Computed values

compound, space group, system, theory, remark, result
TaMnSr2O6, P2_1/c, -, r2SCAN+U, -, EFG asymmetry parameter η at the Ta site 0.15
C11H9CuIN3O, P-1, holes, r2SCAN + spin-orbit coupling, "The undoped crystal's own electrons and holes change the coefficient by 10 μV/K or more up to 10¹⁹ per cm³ at 900 K, and the second set's often at heavier doping and lower temperature too. Those values, of which some even have their sign reversed, hang on the gap, and on giving electrons and holes the same relaxation time. r2SCAN usually makes a gap too narrow. HSE06 gives these bands a gap of 2.62 eV; The holes are so heavy that they may hop rather than move in bands, which the calculation assumes", thermoelectric power (TEP) at 300 K with doping of 1e+21 per cubic centimetre 71 μV/K
Cd2Au2AgMgY3, Amm2, 197Au Mössbauer spectroscopy, DFT (r2SCAN), -, quadrupole splitting ΔEQ of Au 2.26 mm/s; principal component of the electric field gradient at the gold site 21.2 ×10²¹ V/m²; EFG asymmetry parameter η at the Au site 0.18
La5O2NS4, C2/m, "S-site vacancy, site 4i at 0.34 0 0.76, in the growth that favours it most", r2SCAN with HSE06 band edges, further charges may be stable, formation energy with the Fermi level at midgap 0.11 eV
GaIrRhZr, I-4m2, 193Ir Mössbauer spectroscopy, DFT (r2SCAN), -, quadrupole splitting ΔEQ of Ir 1.42 mm/s; principal component of the electric field gradient at the iridium site 9.19 ×10²¹ V/m²; EFG asymmetry parameter η at the Ir site 0.00
hexagonal InGaO3, P63/mmc, -, DFT (r2SCAN), -, polaron mass for holes 6.3 m_e
Mn2Pt9Sb, P4/mmm, -, r2SCAN + spin-orbit coupling, -, Mn orbital moment for magnetization along the c axis 0.023 μ_B; Mn orbital magnetic moment (spin quantization axis along a) 0.022 μ_B
Am2O2Cl, P-3m1, -, DFT (r2SCAN), -, b* -2